Relaxed structures from a DFT study of these cases:
- the C-F pair (interstitial C and F off-centre on a vacant Ir site) in Ir (Fm-3m); 108-site supercell
- interstitial C in Ir (Fm-3m); 108-site supercell
- F off-centre on a vacant Ir site in Ir (Fm-3m); 108-site supercell

They can include metastable forms, forms that only their symmetry keeps from distorting, and reference structures, such as a clean host or a free molecule. Many lattices were held, and may come from another functional. Learned potentials proposed many of the starting structures, and made any amorphous part.

A supercell with interstitial C and F in place of Ir (1 C, 1 F and 107 Ir atoms), relaxed in r2SCAN:
109
Lattice="0 -11.5579 0 -11.5579 0 0 0 0 -11.5579" pbc="T T T"
Ir -5.775 -1.925 -11.556
Ir -3.854 -0.004 -11.556
Ir -0.025 -9.655 -9.653
Ir -9.632 -7.705 -9.713
Ir -1.945 -7.706 -9.653
Ir -7.682 -5.754 -9.653
Ir -0.024 -5.755 -9.659
Ir -9.631 -3.834 -9.653
Ir -7.683 -9.653 -9.65
Ir -3.854 -9.636 -9.636
Ir -5.77 -7.704 -9.641
Ir -3.851 -5.773 -9.635
Ir -5.775 -3.851 -9.631
Ir -1.931 -3.848 -9.638
Ir -7.701 -1.925 -9.636
Ir -3.855 -1.924 -9.631
Ir -0.006 -1.928 -9.635
Ir -9.633 -0.009 -9.641
Ir -5.778 -0.001 -9.627
Ir -1.928 -0.004 -9.631
Ir -7.708 -11.553 -7.701
Ir -3.855 -11.555 -7.707
Ir 0 -11.557 -7.705
Ir -9.634 -9.699 -7.667
Ir -5.784 -9.629 -7.701
Ir -1.931 -9.633 -7.706
C -9.639 -7.698 -7.671
Ir -7.638 -7.703 -7.667
Ir -3.856 -7.707 -7.707
Ir -0.084 -7.709 -7.697
Ir -5.78 -5.779 -7.705
Ir -1.939 -5.781 -7.716
Ir -9.628 -5.695 -7.697
Ir -3.854 -3.852 -7.709
Ir -11.556 -3.84 -7.716
Ir -7.704 -3.848 -7.706
Ir -9.63 -1.923 -7.707
Ir -5.781 -1.924 -7.707
Ir -1.927 -1.925 -7.709
Ir -9.631 -11.547 -5.76
Ir -0.025 -9.672 -5.756
Ir -3.856 -9.638 -5.776
Ir -5.79 -7.706 -5.76
Ir -1.916 -7.708 -5.767
Ir -7.665 -5.754 -5.756
Ir -3.854 -5.778 -5.776
Ir -0.063 -5.716 -5.796
Ir -9.629 -3.863 -5.767
Ir -1.923 -3.856 -5.782
Ir -5.768 -3.843 -5.78
Ir -7.699 -1.923 -5.776
Ir -3.856 -1.923 -5.781
Ir -0.001 -1.925 -5.776
Ir -5.777 -0.002 -5.78
Ir -1.936 -0.011 -5.78
Ir -7.701 -9.635 -5.742
F -9.978 -7.358 -5.279
Ir -1.942 -9.643 -3.851
Ir -3.854 -7.707 -3.857
Ir -7.694 -3.837 -3.851
Ir -3.85 -3.849 -3.853
Ir -9.63 -1.925 -3.857
Ir -1.93 -1.929 -3.853
Ir -9.622 -9.656 -3.839
Ir -5.777 -9.633 -3.848
Ir -0.04 -7.755 -3.812
Ir -7.681 -7.714 -3.839
Ir -5.773 -5.777 -3.847
Ir -1.932 -5.776 -3.848
Ir -9.582 -5.739 -3.812
Ir -0.003 -3.847 -3.848
Ir -5.777 -1.928 -3.849
Ir -7.704 -0.002 -3.848
Ir -3.851 -0.002 -3.849
Ir -0.002 -0.006 -3.847
Ir -9.627 -7.71 -1.951
Ir -0.004 -9.65 -1.915
Ir -7.698 -9.639 -1.924
Ir -3.853 -9.634 -1.921
Ir -5.776 -7.705 -1.923
Ir -1.906 -7.706 -1.946
Ir -7.687 -5.775 -1.915
Ir -3.849 -5.781 -1.924
Ir -0.006 -5.773 -1.926
Ir -9.631 -3.873 -1.946
Ir -5.77 -3.85 -1.928
Ir -1.928 -3.851 -1.928
Ir -11.556 -1.93 -1.924
Ir -7.703 -1.926 -1.921
Ir -3.853 -1.926 -1.926
Ir -9.632 -0.003 -1.923
Ir -5.777 -0.002 -1.932
Ir -1.928 -0.009 -1.928
Ir -9.629 -9.641 -0.001
Ir -5.772 -9.635 -0.003
Ir -1.937 -9.632 -0.004
Ir -7.696 -7.708 -0.001
Ir -3.859 -7.704 -0.006
Ir -0.002 -7.708 -0.005
Ir -9.629 -5.777 -0.005
Ir -5.775 -5.775 -0.006
Ir -1.93 -5.782 -0.008
Ir -3.853 -3.85 0
Ir -11.555 -3.849 -0.008
Ir -7.704 -3.842 -0.004
Ir -9.633 -1.92 -0.006
Ir -1.929 -1.926 0
Ir -7.702 -0.007 -0.003
Ir -0.004 -0.004 -0.006

A supercell with interstitial C and F in place of Ir (1 C, 1 F and 107 Ir atoms), relaxed in r2SCAN:
109
Lattice="0 -11.5579 0 -11.5579 0 0 0 0 -11.5579" pbc="T T T"
Ir -3.84 -7.716 -11.555
Ir -9.643 -1.913 -11.555
F -7.347 -5.421 -9.99
Ir -9.6 -7.673 -9.756
Ir -0.025 -9.657 -9.658
Ir -7.68 -9.635 -9.657
Ir -0.003 -5.754 -9.657
Ir -3.849 -9.64 -9.637
Ir -5.76 -7.727 -9.641
Ir -1.93 -7.708 -9.636
Ir -3.874 -5.777 -9.634
Ir -1.93 -3.851 -9.63
Ir -9.653 -3.834 -9.641
Ir -5.744 -3.818 -9.586
Ir -7.703 -1.948 -9.634
Ir -3.872 -1.946 -9.628
Ir -0.009 -1.923 -9.637
Ir -9.634 -0.004 -9.636
Ir -5.777 -0.003 -9.63
Ir -1.933 -0.007 -9.633
Ir -3.846 -11.555 -7.702
Ir -9.629 -9.72 -7.708
Ir -5.771 -9.638 -7.704
Ir -1.932 -9.641 -7.704
C -9.591 -7.665 -7.746
Ir -7.581 -7.673 -7.737
Ir -3.849 -7.708 -7.702
Ir -0.089 -7.702 -7.708
Ir -5.76 -5.77 -7.684
Ir -1.93 -5.774 -7.703
Ir -9.6 -5.654 -7.737
Ir -3.84 -3.856 -7.694
Ir -7.696 -3.834 -7.684
Ir -0.006 -3.844 -7.704
Ir -9.635 -1.923 -7.702
Ir -5.782 -1.913 -7.694
Ir -1.924 -1.92 -7.702
Ir -7.701 -0.004 -7.703
Ir -0.01 -0.005 -7.704
Ir -7.679 -9.657 -5.754
Ir -0.02 -9.652 -5.758
Ir -3.858 -9.637 -5.773
Ir -5.771 -7.707 -5.773
Ir -1.932 -7.707 -5.769
Ir -7.68 -5.754 -5.776
Ir -3.849 -5.774 -5.77
Ir -0.025 -5.752 -5.754
Ir -9.633 -3.844 -5.773
Ir -5.771 -3.845 -5.775
Ir -1.933 -3.845 -5.777
Ir -7.7 -1.923 -5.77
Ir -3.853 -1.926 -5.774
Ir -0.006 -1.931 -5.773
Ir -9.633 -0.005 -5.769
Ir -5.772 -0.007 -5.777
Ir -1.929 -0.003 -5.776
Ir -9.629 -7.702 -5.69
Ir -3.846 -7.709 -3.855
Ir -9.635 -1.92 -3.855
Ir -1.928 -1.926 -3.851
Ir -3.853 -0.002 -3.851
Ir -9.633 -9.641 -3.847
Ir -5.772 -9.634 -3.846
Ir -1.929 -9.635 -3.85
Ir -7.701 -7.708 -3.849
Ir -0.01 -7.707 -3.847
Ir -9.634 -5.774 -3.849
Ir -5.777 -5.781 -3.849
Ir -1.933 -5.778 -3.846
Ir -7.707 -3.851 -3.849
Ir -3.853 -3.852 -3.846
Ir -0.002 -3.845 -3.846
Ir -5.779 -1.926 -3.846
Ir -7.704 -0.007 -3.846
Ir -0.003 -0.003 -3.85
Ir -9.635 -11.555 -1.933
Ir -7.7 -9.64 -1.93
Ir -3.853 -9.637 -1.926
Ir -0.006 -9.637 -1.921
Ir -9.635 -7.708 -1.93
Ir -5.782 -7.716 -1.939
Ir -1.924 -7.709 -1.933
Ir -7.703 -5.777 -1.905
Ir -3.872 -5.783 -1.907
Ir -0.009 -5.774 -1.93
Ir -9.643 -3.856 -1.939
Ir -5.778 -3.851 -1.926
Ir -1.933 -3.852 -1.926
Ir -7.709 -1.946 -1.907
Ir -3.854 -1.928 -1.925
Ir -0.005 -1.926 -1.926
Ir -5.779 -0.007 -1.926
Ir -1.928 -0.002 -1.926
Ir -9.633 -9.638 -0.008
Ir -5.771 -9.635 -0.008
Ir -1.933 -9.634 -0.007
Ir -7.696 -7.727 -0.019
Ir -0.006 -7.707 -0.008
Ir -9.653 -5.77 -0.019
Ir -5.744 -5.824 -0.034
Ir -1.93 -5.781 -0.002
Ir -3.853 -3.851 -0.001
Ir -7.751 -3.818 -0.034
Ir -0.004 -3.845 -0.008
Ir -5.778 -1.927 -0.001
Ir -1.933 -1.926 0
Ir -7.707 -0.003 -0.002
Ir -3.853 -0.007 0
Ir -0.002 -0.007 -0.007

A supercell with interstitial C and F in place of Ir (1 C, 1 F and 107 Ir atoms), relaxed in r2SCAN:
109
Lattice="0 -11.5579 0 -11.5579 0 0 0 0 -11.5579" pbc="T T T"
Ir -9.633 -1.928 -11.556
F -5.389 -7.35 -9.989
Ir -0.02 -9.658 -9.653
Ir -7.649 -9.632 -9.664
Ir -9.612 -7.707 -9.738
Ir -7.689 -5.752 -9.656
Ir -0.021 -5.76 -9.652
Ir -5.774 -11.543 -9.633
Ir -3.851 -9.656 -9.629
Ir -1.955 -7.71 -9.633
Ir -3.822 -5.739 -9.594
Ir -5.778 -3.867 -9.63
Ir -1.95 -3.868 -9.63
Ir -9.634 -3.842 -9.637
Ir -7.701 -1.922 -9.635
Ir -3.857 -1.925 -9.627
Ir 0 -1.923 -9.637
Ir -9.624 -0.004 -9.639
Ir -1.929 -0.007 -9.632
Ir -7.53 -7.7 -7.796
Ir -3.848 -11.556 -7.705
Ir -9.621 -9.73 -7.707
Ir -5.762 -9.625 -7.732
Ir -1.931 -9.639 -7.702
C -9.557 -7.703 -7.691
Ir -3.848 -7.712 -7.686
Ir -0.082 -7.709 -7.702
Ir -5.773 -5.758 -7.688
Ir -1.922 -5.776 -7.692
Ir -9.625 -5.677 -7.703
Ir -7.699 -3.841 -7.699
Ir -3.851 -3.842 -7.696
Ir -0.009 -3.838 -7.704
Ir -9.635 -1.924 -7.702
Ir -5.782 -1.922 -7.702
Ir -1.919 -1.926 -7.703
Ir -7.694 -0.002 -7.703
Ir -0.008 -0.012 -7.702
Ir -7.684 -9.648 -5.764
Ir -3.852 -9.638 -5.776
Ir -5.777 -7.707 -5.802
Ir -1.934 -7.705 -5.77
Ir -7.685 -5.761 -5.761
Ir -3.852 -5.772 -5.771
Ir -0.027 -5.754 -5.754
Ir -9.632 -3.847 -5.771
Ir -5.774 -3.844 -5.774
Ir -1.932 -3.847 -5.77
Ir -7.702 -1.924 -5.769
Ir -3.851 -1.929 -5.781
Ir -0.006 -1.925 -5.77
Ir -9.628 -0.004 -5.775
Ir -5.772 0 -5.783
Ir -1.936 -0.006 -5.777
Ir -0.024 -9.657 -5.75
Ir -9.637 -7.705 -5.662
Ir -5.778 -9.634 -3.854
Ir -3.859 -7.708 -3.858
Ir -5.778 -5.783 -3.852
Ir -9.637 -1.925 -3.856
Ir -5.778 -1.922 -3.853
Ir -7.708 -0.007 -3.85
Ir -9.638 -9.642 -3.843
Ir -1.929 -9.635 -3.846
Ir -7.699 -7.708 -3.848
Ir -0.019 -7.704 -3.836
Ir -9.635 -5.768 -3.84
Ir -1.934 -5.78 -3.843
Ir -3.857 -3.85 -3.846
Ir -7.707 -3.841 -3.849
Ir -0.001 -3.848 -3.847
Ir -1.929 -1.926 -3.85
Ir -3.852 -0.002 -3.848
Ir 0 -0.007 -3.848
Ir -9.633 -11.556 -1.921
Ir -7.702 -9.64 -1.929
Ir -3.856 -9.638 -1.937
Ir -0.007 -9.64 -1.93
Ir -9.634 -7.706 -1.927
Ir -5.785 -7.709 -1.906
Ir -1.946 -7.705 -1.906
Ir -7.712 -5.774 -1.937
Ir -3.854 -5.781 -1.927
Ir -0.011 -5.775 -1.924
Ir -9.64 -3.854 -1.925
Ir -5.779 -3.867 -1.912
Ir -1.93 -3.85 -1.925
Ir -11.555 -1.926 -1.925
Ir -7.712 -1.925 -1.937
Ir -3.856 -1.93 -1.927
Ir -5.777 -0.003 -1.928
Ir -1.931 -0.01 -1.924
Ir -9.627 -9.64 -0.008
Ir -5.781 -9.649 -0.008
Ir -1.921 -9.644 -0.001
Ir -3.822 -7.751 -0.031
Ir -7.707 -7.711 -0.011
Ir -0.006 -7.708 -0.005
Ir -9.632 -5.771 -0.008
Ir -1.93 -5.778 -0.003
Ir -5.818 -5.739 -0.043
Ir -7.716 -3.833 -0.007
Ir -3.852 -3.848 -0.004
Ir -0.004 -3.847 0
Ir -5.78 -1.924 0
Ir -1.928 -1.93 0.001
Ir -7.706 -0.005 -0.008
Ir -3.852 -0.005 -0.003
Ir -0.002 -0.005 -0.006

A supercell with interstitial C and F in place of Ir (1 C, 1 F and 107 Ir atoms), relaxed in r2SCAN:
109
Lattice="0 -11.5579 0 -11.5579 0 0 0 0 -11.5579" pbc="T T T"
Ir -11.549 -7.7 -11.553
Ir -7.714 -7.7 -11.553
Ir -3.853 -7.702 -11.556
Ir -9.632 -9.647 -11.541
Ir -7.665 -9.659 -9.672
Ir -0.041 -9.659 -9.672
Ir -9.632 -0.029 -9.663
Ir -3.853 -9.631 -9.633
Ir -9.632 -7.715 -9.637
Ir -5.784 -7.7 -9.623
Ir -1.922 -7.7 -9.623
Ir -7.695 -5.759 -9.641
Ir -3.853 -5.779 -9.633
Ir -0.01 -5.759 -9.641
Ir -5.776 -3.851 -9.634
Ir -1.929 -3.851 -9.634
Ir -9.632 -3.848 -9.635
Ir -7.7 -1.927 -9.637
Ir -3.853 -1.932 -9.639
Ir -0.005 -1.927 -9.637
Ir -5.773 -0.004 -9.635
Ir -1.933 -0.004 -9.635
Ir -3.853 -11.551 -7.705
F -9.632 -9.803 -7.705
Ir -5.796 -9.647 -7.705
Ir -1.909 -9.647 -7.705
C -9.632 -8.442 -7.705
Ir -7.7 -7.715 -7.705
Ir -3.853 -7.702 -7.705
Ir -0.006 -7.715 -7.705
Ir -5.764 -5.76 -7.705
Ir -1.941 -5.76 -7.705
Ir -9.632 -5.715 -7.705
Ir -7.702 -3.848 -7.705
Ir -3.853 -3.836 -7.705
Ir -0.003 -3.848 -7.705
Ir -9.632 -1.893 -7.705
Ir -5.772 -1.93 -7.705
Ir -1.933 -1.93 -7.705
Ir -7.674 -0.029 -7.705
Ir -0.031 -0.029 -7.705
Ir -3.853 -9.631 -5.778
Ir -9.632 -7.715 -5.773
Ir -5.784 -7.7 -5.788
Ir -1.922 -7.7 -5.788
Ir -7.695 -5.759 -5.769
Ir -3.853 -5.779 -5.777
Ir -0.01 -5.759 -5.769
Ir -5.776 -3.851 -5.776
Ir -1.929 -3.851 -5.776
Ir -9.632 -3.848 -5.776
Ir -7.7 -1.927 -5.774
Ir -3.853 -1.932 -5.772
Ir -0.005 -1.927 -5.774
Ir -5.773 -0.004 -5.775
Ir -1.933 -0.004 -5.775
Ir -7.665 -9.659 -5.738
Ir -0.041 -9.659 -5.738
Ir -9.632 -0.029 -5.748
Ir -9.632 -9.647 -3.87
Ir -11.549 -7.7 -3.857
Ir -7.714 -7.7 -3.857
Ir -3.853 -7.702 -3.855
Ir -5.778 -5.78 -3.852
Ir -1.927 -5.78 -3.852
Ir -7.703 -3.851 -3.85
Ir -3.853 -3.855 -3.852
Ir -0.003 -3.851 -3.85
Ir -5.777 -1.924 -3.85
Ir -1.929 -1.924 -3.85
Ir -5.772 -9.626 -3.846
Ir -1.933 -9.626 -3.846
Ir -9.632 -5.76 -3.838
Ir -9.632 -1.93 -3.846
Ir -7.702 -0.004 -3.846
Ir -3.853 -0.002 -3.848
Ir -0.004 -0.004 -3.846
Ir -9.632 -11.551 -1.926
Ir -7.704 -9.631 -1.926
Ir -3.853 -9.627 -1.926
Ir -0.001 -9.631 -1.926
Ir -9.632 -7.702 -1.926
Ir -5.781 -7.702 -1.926
Ir -1.924 -7.702 -1.926
Ir -7.704 -5.779 -1.926
Ir -3.853 -5.775 -1.926
Ir -0.002 -5.779 -1.926
Ir -5.778 -3.855 -1.926
Ir -1.927 -3.855 -1.926
Ir -9.632 -3.836 -1.926
Ir -7.698 -1.932 -1.926
Ir -3.853 -1.928 -1.926
Ir -0.007 -1.932 -1.926
Ir -5.774 -0.002 -1.926
Ir -1.931 -0.002 -1.926
Ir -5.772 -9.626 -0.007
Ir -1.933 -9.626 -0.007
Ir -9.632 -5.76 -0.015
Ir -5.778 -5.78 -0.001
Ir -1.927 -5.78 -0.001
Ir -7.703 -3.851 -0.002
Ir -3.853 -3.855 -0.001
Ir -0.003 -3.851 -0.002
Ir -9.632 -1.93 -0.007
Ir -5.777 -1.924 -0.002
Ir -1.929 -1.924 -0.002
Ir -7.702 -0.004 -0.006
Ir -3.853 -0.002 -0.005
Ir -0.004 -0.004 -0.006

A supercell with interstitial C and F in place of Ir (1 C, 1 F and 107 Ir atoms), relaxed in r2SCAN:
109
Lattice="0 -11.5579 0 -11.5579 0 0 0 0 -11.5579" pbc="T T T"
Ir -5.78 -5.78 -11.557
Ir -9.63 -9.63 -11.533
Ir -7.68 -9.635 -9.656
Ir -0.032 -9.616 -9.677
Ir -9.635 -7.68 -9.656
Ir -9.616 -0.032 -9.677
Ir -3.854 -9.632 -9.632
Ir -5.779 -7.704 -9.632
Ir -1.933 -7.697 -9.64
Ir -7.704 -5.779 -9.632
Ir -3.857 -5.776 -9.636
Ir -0.004 -5.774 -9.635
Ir -9.632 -3.854 -9.632
Ir -5.776 -3.857 -9.636
Ir -1.932 -3.855 -9.633
Ir -7.697 -1.933 -9.64
Ir -3.855 -1.932 -9.633
Ir -0.006 -1.935 -9.635
Ir -5.774 -0.004 -9.635
Ir -1.935 -0.006 -9.635
F -9.561 -9.561 -7.776
Ir -0.029 -0.029 -7.793
Ir -5.804 -9.63 -7.707
Ir -1.933 -9.615 -7.722
Ir -7.68 -7.68 -7.702
Ir -3.854 -7.704 -7.705
Ir -0.032 -7.66 -7.721
Ir -9.63 -5.804 -7.707
Ir -5.779 -5.779 -7.702
Ir -1.935 -5.772 -7.704
Ir -7.704 -3.854 -7.705
Ir -3.872 -3.872 -7.703
Ir -0.002 -3.852 -7.706
Ir -1.954 -1.954 -7.704
Ir -9.615 -1.933 -7.722
Ir -5.772 -1.935 -7.704
Ir -7.66 -0.032 -7.721
Ir -3.852 -0.002 -7.706
C -10.33 -10.33 -7.007
Ir -3.852 -9.631 -5.777
Ir -5.774 -7.702 -5.775
Ir -1.935 -7.702 -5.773
Ir -7.702 -5.774 -5.775
Ir -3.851 -5.775 -5.772
Ir -0.004 -5.775 -5.775
Ir -9.631 -3.852 -5.777
Ir -5.775 -3.851 -5.772
Ir -1.927 -3.848 -5.78
Ir -7.702 -1.935 -5.773
Ir -3.848 -1.927 -5.78
Ir -0.004 -1.936 -5.775
Ir -5.775 -0.004 -5.775
Ir -1.936 -0.004 -5.775
Ir -7.66 -9.616 -5.747
Ir -0.029 -9.544 -5.75
Ir -9.616 -7.66 -5.747
Ir -9.544 -0.029 -5.75
Ir -5.778 -5.778 -3.853
Ir -3.852 -3.852 -3.85
Ir 0.001 -3.848 -3.852
Ir -1.926 -1.926 -3.853
Ir -3.848 0.001 -3.852
Ir -9.615 -9.615 -3.846
Ir -5.772 -9.633 -3.844
Ir -1.954 -9.633 -3.825
Ir -7.697 -7.697 -3.846
Ir -3.855 -7.703 -3.847
Ir -0.006 -7.702 -3.844
Ir -9.633 -5.772 -3.844
Ir -1.929 -5.778 -3.85
Ir -7.703 -3.855 -3.847
Ir -9.633 -1.954 -3.825
Ir -5.778 -1.929 -3.85
Ir -7.702 -0.006 -3.844
Ir -0.004 -0.004 -3.843
Ir -7.704 -9.632 -1.925
Ir -3.872 -9.634 -1.907
Ir -0.002 -9.631 -1.927
Ir -9.632 -7.704 -1.925
Ir -5.776 -7.701 -1.922
Ir -1.932 -7.703 -1.924
Ir -7.701 -5.776 -1.922
Ir -3.853 -5.778 -1.926
Ir -0.007 -5.775 -1.928
Ir -9.634 -3.872 -1.907
Ir -5.778 -3.853 -1.926
Ir -1.929 -3.852 -1.927
Ir -7.703 -1.932 -1.924
Ir -3.852 -1.929 -1.927
Ir 0.001 -1.927 -1.931
Ir -9.631 -0.002 -1.927
Ir -5.775 -0.007 -1.928
Ir -1.927 0.001 -1.931
Ir -5.779 -9.635 0
Ir -1.935 -9.633 -0.007
Ir -7.704 -7.704 0
Ir -3.857 -7.701 -0.003
Ir -0.004 -7.702 -0.005
Ir -9.635 -5.779 0
Ir -1.926 -5.778 -0.001
Ir -7.701 -3.857 -0.003
Ir -3.853 -3.853 -0.001
Ir -0.007 -3.851 -0.004
Ir -9.633 -1.935 -0.007
Ir -5.778 -1.926 -0.001
Ir -1.929 -1.929 -0.001
Ir -7.702 -0.004 -0.005
Ir -3.851 -0.007 -0.004
Ir -0.004 -0.004 -0.004
